{"compound": "4H-SiC", "system": "H–N defect pair (Hᵢ–Nᵢ), lowest-energy configuration for each charge state", "method": "HSE06", "remark": "not checked against measurements", "lowest principal elastic dipole moment at charge +1 and E_F = E_v (positive sign: defect expands the lattice) [eV]": 7.6, "middle of the three eigenvalues of the elastic dipole P, charge state q = +1, Fermi level pinned at the VBM, P > 0 for expansion [eV]": 12.6, "highest principal component of the elastic dipole tensor, P_max (charge state +1, Fermi level at the valence band maximum, positive for expansion of the host) [eV]": 31.2}
{"compound": "bare Ru(0001)", "system": "MoCl5 adsorbed on a full inhibitor layer of bis(dimethylamino)dimethylsilane (bound by SiMe2(NMe2)2 → SiC6H17N2* + ½ H2; 1.9 per nm²), 1.57 nm² cell", "method": "transition-state theory on rev-vdW-DF2//r²SCAN+rVV10", "remark": "not checked against measurements; the adsorbed precursor is ionized, so this holds only at about one per cell; with estimated vibrations", "Arrhenius activation energy E_a,des for desorption of the intact molecule, T = 400 °C [eV]": 1.67, "log10 of the rate coefficient for molecular desorption in s⁻¹ at 250 °C": 0.7, "log10 of the rate coefficient for molecular desorption in s⁻¹ at 400 °C": 4.3, "log10 of the rate coefficient for molecular desorption in s⁻¹ at 550 °C": 6.6}
{"compound": "amorphous SiO2 with 4.1 OH per nm²", "system": "band of the Hf-Cl stretch of Cl bonded to Hf (mixed with the torsion of OH bonded to Si; one mode per cell) at the reacting site before the step O-H* + O-HfCl3* → (O)2HfCl2* + HCl (earlier: HfCl4 binds at O-H and loses Cl as HCl), 1.5 nm² cell", "method": "rev-vdW-DF2", "remark": "such values missed their lab check in r2SCAN+rVV10; one small patch, and a learned potential made the glass; less sure, as it couples to atoms that were held", "ω_harm [cm⁻¹]": 383}
{"compound": "rutile TiO₂ with 2 Ti replaced by In and 1 by W in a supercell of 8 formula units", "system": "most stable configuration found, fully relaxed cell, orthorhombic Imm2, parent rutile axes with a ≤ b", "method": "PBEsol on r²SCAN+rVV10 geometries", "remark": "not checked against measurements", "a-axis Born effective charge averaged over the In atoms [e]": 4.03, "mean Born charge of indium in the b direction [e]": 4.03, "Born effective charge along c averaged over all In ions [e]": 4.03, "a-axis Born effective charge averaged over the O atoms [e]": -2.61, "mean Born charge of oxygen in the b direction [e]": -2.61, "Born effective charge along c averaged over all O ions [e]": -2.98}
{"compound": "C-substituted Pbca Hf₀.₅Zr₀.₅O₂ (antipolar orthorhombic), C/(all cations) = 3.12%", "system": "zero external stress, random alloy modelled by one Zr₁₆Hf₁₅CO₆₄ SQS", "method": "PBEsol", "remark": "not checked against measurements", "theoretical band gap (counting any defect levels) [eV]": 3.54}
{"compound": "a single Rh adatom at an A step (with a square microfacet), with Zn in every second site of its edge, of Rh(111)", "method": "transition-state theory on PBEsol", "remark": "the same calculation in r2SCAN+rVV10 missed its lab check on barriers; the added element's arrangement is assumed; the prefactor is assumed, and may be tenfold off", "exchange-mediated step-descent rate per path, 25 °C [s⁻¹]": 3.7e+08, "exchange-mediated step-descent rate per path, 100 °C [s⁻¹]": 2.1e+09, "exchange-mediated step-descent rate per path, 250 °C [s⁻¹]": 1.5e+10, "exchange-mediated step-descent rate per path, 400 °C [s⁻¹]": 4.4e+10}
{"compound": "gaseous WCl2(NH2)", "system": "name: amidodichlorotungsten", "method": "ωB97X-D3(BJ)", "zero-point energy E_ZP [eV]": 0.757, "lowest harmonic wavenumber ν̃_min [cm⁻¹]": 95, "largest harmonic wavenumber [cm⁻¹]": 3635}
{"compound": "Ni(cyclo[C(CHCH₃)CHCHCHCH]) on the Ni(111) surface", "method": "optB88-vdW//rev-vdW-DF2", "remark": "the same calculation in rev-vdW-DF2 missed its lab check", "E_form (ref. Ni(s), CH₄(g), H₂(g)) [eV]": 6.63}
{"compound": "elementary step SiBr₃* → SiBr₂* + Br* on the Si-terminated (210) surface of TiSi (cell with b < c < a)", "method": "harmonic transition-state theory on r²SCAN+rVV10//rev-vdW-DF2", "remark": "the same calculation in rev-vdW-DF2 missed its lab check on barriers", "log10 k_fwd (s⁻¹) at 200 °C": 11.5, "log10 k_fwd (s⁻¹) at 300 °C": 11.7, "log10 k_fwd (s⁻¹) at 400 °C": 11.9, "log10 k_b (s⁻¹ per site, unit coverages) at 300 °C": 10.0}
{"compound": "one S adatom on pristine θ-TaN(0001) with Ta termination", "method": "RPBE", "remark": "the same calculation in r2SCAN+rVV10 missed its lab check on barriers", "E_a for hopping along the fast-diffusion direction [eV]": 0.656}
{"compound": "Mg-Zr co-doped wurtzite AlN with 16.7% Mg and 16.7% Zr on the cation sites", "system": "(0001) film, +2% epitaxial strain, one Al₃₂Mg₈Zr₈N₄₈ SQS supercell", "method": "r²SCAN+rVV10", "mean BEC of Al perpendicular to c [e]": 2.62, "mean Z*_33 of Al (3 ∥ c) [e]": 2.79, "mean BEC of Mg perpendicular to c [e]": 1.84, "mean Z*_33 of Mg (3 ∥ c) [e]": 2.06, "mean BEC of Zr perpendicular to c [e]": 3.82, "mean Z*_33 of Zr (3 ∥ c) [e]": 4.34}
{"compound": "CH₃N(CH₃)CH₂CHN(CH₂)CH₃(ads) → CH₃N(CH₃)CH₂CHN(CH₂)CH₂(ads) + H(ads) on Si-terminated NiSi₂(111)", "method": "RPBE//rev-vdW-DF2", "remark": "not checked against measurements", "reaction energy for separately adsorbed reactants and products [eV]": -0.30}
{"compound": "unsupported 8-cation-layer ZrO₂ (011) slab cleaved from the monoclinic P21/c phase", "system": "after replacement of 3 O with 3 NH per 38 Å² on each of the two surfaces", "method": "r²SCAN+rVV10", "remark": "not checked against measurements; sensitive to the arrangement of H; the k-mesh can miss a band edge", "ionization energy averaged over both surfaces [eV]": 5.37, "electron affinity χ (two-surface average) [eV]": 1.66, "theoretical band gap (counting any surface states) [eV]": 3.71}
{"compound": "In-site-doped In₂O₃ (Ia-3) with [Sn]/([Sn] + [In]) = 1.56% (4.8×10²⁰ cm⁻³)", "system": "dopants: neutral and periodic, site neighbors: 6 O, lattice: undoped r2SCAN, site symmetry: -3, SOC: off", "method": "r²SCAN", "remark": "the same calculation in HSE06 missed its lab check; another form is close in energy, and other methods may prefer it", "increase in the optical gap ΔE_g,opt (undoped host, rigid bands, equal electron density) [eV]": 0.854, "m*_e,opt of the undoped host in the RBA at matched carrier density [mₑ]": 0.329, "unscreened intraband plasma energy ħω_p of the dopant-free host with the Fermi level rigidly shifted to the same electron density [eV]": 1.41}
{"compound": "amorphous indium gallium zinc oxide (In:Ga:Zn = 3:1:1 in atomic ratio) with interstitial hydrogen", "system": "S6 (168-atom structural model)", "method": "r²SCAN", "remark": "a learned potential made the glass; the activation energy is too high, to judge by measurements", "E_m (long-range, from the deepest site), q = +1 [eV]": 1.53}
{"compound": "the gas-phase dissociation HfCp(OH)⁺ → HfCp + OH⁺", "method": "ωB97M-V//ωB97X-D3(BJ)", "remark": "not checked against measurements", "E_diss at 0 K [eV]": 12.62}